Compound & Symmetry & Case & Method & Remark & Magnetic moment [μB/atom] \\
\hline
orthorhombic Zn$_4$LaCe & #44 & +1.5% (001) biaxial strain, out-of-plane dimension fixed & GGA-PBEsol & - & 0.1 \\
tetragonal Ni$_2$AgSbO$_4$ & #129 & - & r²SCAN & - & 0.4 \\
Ca2CoReO6 & I4/m & - & PBE+U & doubtful & 0.2 \\
cubic CaVO3 & Pm-3m & at 2.5 GPa & GGA-PBEsol & - & 0.1 \\